Simulation summary

Formula	Symmetry	System	Method	Remark	Result
Co7Ga3	C2/m	(110) surface, 7.6 Å film	optB86b-vdW	-	DOS near E_F (about ±0.2 eV) 1.165 states/eV per atom; spin polarisation near the Fermi level -61.30 %; largest local spin magnetic moment μ_spin 1.753 μB
silver aluminum telluride	Pmn2_1	-	SevenNet-0 (machine-learned potential)	-	softest optical mode frequency at q = 0 (negative if unstable) 26.21 cm⁻¹
NiHfAs2	P4/nmm	(100) surface, 7.6 Å film	r2SCAN	-	surface energy 1.30 J m⁻²
PtV2S6	-	W_V defect in a sheet, 1 in 6	r2SCAN	-	DOS near E_F (about ±0.4 eV) 0.255 states/eV per atom
SrAuP	P-6m2	(11-20) surface, 10.6 Å film	r2SCAN	-	⟨d_NN⟩ 2.654 Å; extent of the slab's atomic coordinates along the surface normal 8.771 Å; minimum atomic pair distance r_min 2.385 Å
Li2TiN2	P-3m1	-	GW (G0W0@r2SCAN)	-	theoretical E_g (direct) 2.627 eV
Sr2Ca6Ir	Fm-3m	La_Ca defect, 1 in 24	HSE06	-	substitutional energy -0.36 eV
Rb2TcF6	P-3m1	neutral Tc interstitial, 27-atom cell, from the pure elements	r2SCAN	doubtful: the cell isn't fully relaxed	energy of formation 1.36 eV